{"formula": "ZrTa3Nb4", "sg": "P4/mmm", "case": "neutral Zr vacancy, 32-atom cell, from the pure elements", "xc": "DFT (PBEsol)", "defect formation energy [eV]": 2.11}
{"formula": "Sn4TeS7", "case": "neutral S-site vacancy (V(S)) (site 3 of 3) in a sheet, 36-atom cell, from the pure elements", "xc": "SCAN+rVV10", "remark": "doubtful: it includes the strain energy of another functional's geometry", "defect formation energy [eV]": 2.66}
{"formula": "CuRh2Sn2", "sg": "Pmma", "case": "neutral Sn interstitial, 30-atom cell, from the pure elements", "xc": "HSE06 hybrid DFT", "remark": "doubtful: it includes the strain energy of another functional's geometry", "defect formation energy [eV]": 0.69}
{"formula": "Sr3VN3", "sg": "Cmcm", "case": "neutral N vacancy (site 1 of 2), 28-atom cell, from the pure elements", "xc": "r2SCAN meta-GGA", "defect formation energy [eV]": 4.04}
{"formula": "Pd6NiCu", "sg": "P4/mmm", "case": "neutral Ni-on-Cu antisite defect (Ni(Cu)), 32-atom cell, from the pure elements", "xc": "DFT (PBEsol)", "defect formation energy [eV]": 0.39}
{"formula": "HfPtAl", "sg": "P31m", "case": "neutral Pt-site vacancy (V(Pt)) (next to 6 Al and 3 Hf), 27-atom cell, from the pure elements", "xc": "r2SCAN meta-GGA", "defect formation energy [eV]": 3.67}
{"formula": "Ag2Te3Mo3O16", "sg": "C2", "case": "neutral O vacancy (site 6 of 8), 24-atom cell, from the pure elements", "xc": "DFT (PBEsol)", "defect formation energy [eV]": 2.94}
{"formula": "HfNi2ZnAl4", "sg": "I4/mmm", "case": "neutral Hf-on-Zn antisite defect (Hf(Zn)), 32-atom cell, from the pure elements", "xc": "SevenNet-0 (machine-learned potential)", "defect formation energy [eV]": 0.23}
{"formula": "CrNi3", "sg": "P4/mmm", "case": "neutral Cr-on-Ni antisite defect (Cr(Ni)) (next to 12 Ni), 36-atom cell, Cr-rich", "xc": "DFT (PBEsol)", "remark": "doubtful", "defect formation energy [eV]": 0.10}
{"formula": "TlGeSbBr6", "sg": "P312", "case": "neutral Br vacancy, 27-atom cell, from the pure elements", "xc": "HSE06 hybrid DFT", "remark": "doubtful: it includes the strain energy of another functional's geometry", "defect formation energy [eV]": 1.82}
{"formula": "Zr6CoSn2", "sg": "P-62m", "case": "neutral Co-on-Zr antisite defect (Co(Zr)) (14-fold site), 27-atom cell, from the pure elements", "xc": "DFT (PBEsol)", "defect formation energy [eV]": 1.61}
{"formula": "In3Ga5Sb8", "sg": "P-4m2", "case": "neutral In-site vacancy (V(In)) (site 1 of 2), 32-atom cell, from the pure elements", "xc": "r2SCAN+D3(BJ)-ATM", "remark": "doubtful", "defect formation energy [eV]": 2.00}
{"formula": "Hg2Zn2Se3Te", "sg": "P-4m2", "case": "neutral Zn-on-Se antisite (next to 4 Zn), 32-atom cell, from the pure elements", "xc": "vdW-DF2", "remark": "doubtful: it includes the strain energy of another functional's geometry", "defect formation energy [eV]": 2.81}
{"formula": "YbAl2Si2", "sg": "P-3m1", "case": "neutral H in an interstitial position (H(i)), 30-atom cell, from the pure elements", "xc": "r2SCAN+SOC", "remark": "doubtful: it includes the strain energy of another functional's geometry", "defect formation energy [eV]": 0.53}
{"formula": "LaNi8P2", "sg": "C2/m", "case": "neutral Ni-site vacancy (V(Ni)) (next to 9 Ni and 2 P), 33-atom cell, from the pure elements", "xc": "DFT (PBEsol)", "defect formation energy [eV]": 1.37}
{"formula": "PbCdSn2Se4", "sg": "Pmmm", "case": "neutral Cd-on-Sn antisite defect (Cd(Sn)), 32-atom cell, from the pure elements", "xc": "r2SCAN meta-GGA", "defect formation energy [eV]": -0.46}
{"formula": "ZrTaNb2", "sg": "P4/mmm", "case": "neutral Zr-site vacancy (V(Zr)), 32-atom cell, from the pure elements", "xc": "r2SCAN meta-GGA", "defect formation energy [eV]": 2.70}
{"formula": "PdAg5Sn2", "sg": "P3m1", "case": "neutral Sn self-interstitial (Sn(i)), 32-atom cell, from the pure elements", "xc": "HSE06 hybrid DFT", "remark": "doubtful: it includes the strain energy of another functional's geometry", "defect formation energy [eV]": 3.41}
{"formula": "WPt6Zn", "sg": "P4/mmm", "case": "neutral He in an interstitial position (He(i)), 32-atom cell, from the pure elements", "xc": "vdW-DF3-opt2", "remark": "doubtful: it includes the strain energy of another functional's geometry", "defect formation energy [eV]": 4.39}
{"formula": "ScHfPd6", "sg": "P6_3/mmc", "case": "neutral Hf-site vacancy (V(Hf)), 32-atom cell, from the pure elements", "xc": "PET-OMat-S (machine-learned potential)", "defect formation energy [eV]": 4.90}
{"formula": "Ta3W2Mo", "sg": "Pm", "case": "neutral Ta-site vacancy (V(Ta)) (next to 5 Ta and 3 W), 36-atom cell, from the pure elements", "xc": "r2SCAN meta-GGA", "defect formation energy [eV]": 3.76}
{"formula": "Ca2ZrPd9", "sg": "P4/mmm", "case": "neutral Zr-on-Ca antisite defect (Zr(Ca)), 24-atom cell, from the pure elements", "xc": "DFT-LDA", "remark": "doubtful: it includes the strain energy of another functional's geometry", "defect formation energy [eV]": -1.42}
{"formula": "CsZnAs", "sg": "P6_3/mmc", "case": "neutral F in an interstitial position (F(i)), 24-atom cell, from the pure elements", "xc": "SevenNet-l3i5 (machine-learned potential)", "defect formation energy [eV]": -3.74}
{"formula": "Zr3IrN", "sg": "Cmcm", "case": "neutral Zr-site vacancy (V(Zr)) (14-fold site), 30-atom cell, from the pure elements", "xc": "MS0", "remark": "doubtful: it includes the strain energy of another functional's geometry", "defect formation energy [eV]": 4.30}
{"formula": "In5GaAs4Sb2", "sg": "Pmm2", "case": "neutral As vacancy (site 2 of 4), 24-atom cell, from the pure elements", "xc": "r2SCAN+D3(BJ)-ATM", "defect formation energy [eV]": 2.80}
{"formula": "Hf2TiSSe5", "sg": "P3m1", "case": "neutral Hf-site vacancy (V(Hf)) (next to 3 S and 3 Se), 36-atom cell, from the pure elements", "xc": "rVV10", "remark": "doubtful: the cell, or its vacuum, may be too small for this result", "defect formation energy [eV]": 6.06}
{"formula": "GaGe2Sb", "sg": "I-42d", "case": "neutral Ge-site vacancy (V(Ge)), 32-atom cell, from the pure elements", "xc": "SevenNet-0 (machine-learned potential)", "defect formation energy [eV]": 0.79}
{"formula": "HfTa5C6", "sg": "P4/mmm", "case": "neutral C-site vacancy (V(C)) (site 4 of 4), 48-atom cell, from the pure elements", "xc": "DFT (PBEsol)", "defect formation energy [eV]": 0.64}
{"formula": "PtAu", "sg": "P4/nmm", "case": "neutral Au-site vacancy (V(Au)), 36-atom cell, Au-rich", "xc": "MS-PBEl", "remark": "doubtful: it includes the strain energy of another functional's geometry", "defect formation energy [eV]": 0.92}
{"formula": "In3GaAl2As6", "sg": "Cm", "case": "neutral Al-on-In antisite defect (Al(In)) (site 1 of 3), 36-atom cell, from the pure elements", "xc": "r2SCAN meta-GGA", "defect formation energy [eV]": -0.52}
{"formula": "HfTaPd6", "sg": "P63/mmc", "case": "neutral Hf vacancy, 48-atom cell, from the pure elements", "xc": "r2SCAN meta-GGA", "defect formation energy [eV]": 2.32}
{"formula": "In6Al2P7Sb", "sg": "R3m", "case": "neutral P-on-In antisite defect (P(In)) (site 4 of 6), 48-atom cell, from the pure elements", "xc": "HSE06 hybrid DFT", "remark": "doubtful: it includes the strain energy of another functional's geometry", "defect formation energy [eV]": 1.07}